r2SCAN+U predicts that La2Gd2Cu2ZrTiO12 in P21 has a formation energy from the elements of -3.16 eV per atom.